DFT results

Ba₅InAl₅ [P6̄m2] | r2SCAN | length of lattice vector a: 6.095 Å | c-axis length: 11.32 Å
HfTi₂Te₆ [P3̄1m], two-dimensional (2D) nanosheet, 1L | rev-vdW-DF2 (remark: doubtful: it includes the strain energy of another functional's geometry) | ΔHf: -0.65 eV per atom
AlBAs₂ [R3m], neutral Al vacancy (VAl) (site 2 of 2), 72-atom supercell | HSE06 | calculated widest gap in the density of states around EF: 0.795 eV | calculated energy gap between occupied and unoccupied states: 0.000 eV
ZrTiSe2Te2, Br substituting for Te (site 4 of 4) in a sheet, 1 in 12 | PET-OMAD-S (machine-learned potential) | substitutional energy: -1.16 eV